Computed values

Compound; Space group; Method; Cell volume per atom [Å³ per atom]
LaMg11Al; C2/m; DFT (r2SCAN); 23.4
Cs1 Np1 Te5 Ti1; Pmma; r2SCAN+rVV10; 34.0
HfZrPd4In2; P-6m2; DFT (r2SCAN); 18.4
Pd1 Si2 Y1; Cmcm; DFT (r2SCAN); 17.9